First-principles data

[DFT-PBEsol] polar orthorhombic (Pca21) Hf0.5Zr0.5O2 with Y on 12.5% of the cation sites and Mo on 6.25% of the cation sites, stress-free, one quasi-random Hf13Zr13Y4Mo2O64 cell (remark: not checked against measurements): bulk modulus K (VRH) = 182 GPa, isotropic aggregate shear modulus, (GV + GR)/2 = 91 GPa
[DFT-r2SCAN] amorphous In-Ga-Zn oxide (In:Ga:Zn = 2:1:3), O atom (bonded to 1 In and 3 Zn; 3.21 Å from the defect) at an O vacancy (charge 0; the missing O was bonded to 2 In and 2 Zn; nearest metals In at 1.6 Å, Zn at 1.8 Å, In at 2.3 Å, Zn at 2.5 Å and Zn at 3.4 Å) (remark: not checked against measurements; a learned potential made the glass; with the core hole its sign may differ): O 1s binding energy shift without final-state effects, relative to the O average in the defect-free film = -0.34 eV, O 1s BE shift (initial state only, same atom, defective minus pristine) = 0.07 eV